At the r²SCAN level, tetragonal Ta2AuAl (space group #123) shows a density of states within about 0.2 eV of the Fermi energy of 0.506 states/eV per atom and an average electron speed at the Fermi level of 4.219 10⁵ m/s.
According to r2SCAN-L, triclinic In5As2P2Sb (space group #1) (remark: doubtful: it includes the strain energy of another functional's geometry) has an In5As4Sb–In5P4Sb mixing energy (I-4 endmembers as reference) of 1.106 meV per atom.